Calculated properties

Nb5InC2 [#71]; DFT-HSE06; calculated bandgap: 0.00 eV
YTh5 [Cmmm], (131) surface; RPBE; RPBE molecular adsorption energy of CO2: -2.01 eV